Computed values

compound & symmetry & case & method & remark & result \\
\hline
monoclinic ordered W$_{0.5}$Mo$_{0.5}$Si$_{2}$ & No. 3 & ε$_{biax}$ = -3% in the (001) plane & r²SCAN & - & calculated bandgap 0.19 eV \\
monoclinic Ni$_{2}$Cu$_{3}$ & No. 12 & ε$_{biax}$ = -3% in the (001) plane & PBEsol & doubtful: the average over energy may be far from the value at the Fermi level itself, and can even change the other way & DOS within ~0.2 eV of E$_{F}$ 0.757 states/eV per atom \\